Computed values

Formula  Symmetry  Functional  Result
GaSe2  P-1, #2  r²SCAN+rVV10  44 component of the elastic stiffness tensor in Voigt notation 14.9 GPa; 55 component of the elastic stiffness tensor in Voigt notation 14.2 GPa; 66 component of the elastic stiffness tensor in Voigt notation 8.3 GPa; 14 component of the elastic stiffness tensor in Voigt notation 0.0 GPa; 15 component of the elastic stiffness tensor in Voigt notation -3.9 GPa; 16 component of the elastic stiffness tensor in Voigt notation 0.2 GPa
TeS2O8  C2/m  r²SCAN+rVV10  11 component of the elastic stiffness tensor in Voigt notation 46.3 GPa; 12 component of the elastic stiffness tensor in Voigt notation 11.9 GPa; 13 component of the elastic stiffness tensor in Voigt notation 21.0 GPa; 22 component of the elastic stiffness tensor in Voigt notation 23.2 GPa; 23 component of the elastic stiffness tensor in Voigt notation 25.4 GPa; 33 component of the elastic stiffness tensor in Voigt notation 124 GPa
Ca2Pd2In  C2/c  r2SCAN  46 component of the elastic stiffness tensor in Voigt notation 3.2 GPa
Sc4CS  Imma, #74  r2SCAN  11 component of the elastic stiffness tensor in Voigt notation 176 GPa; 12 component of the elastic stiffness tensor in Voigt notation 31.8 GPa; 13 component of the elastic stiffness tensor in Voigt notation 42.6 GPa; 22 component of the elastic stiffness tensor in Voigt notation 115 GPa; 23 component of the elastic stiffness tensor in Voigt notation 62.3 GPa; 33 component of the elastic stiffness tensor in Voigt notation 115 GPa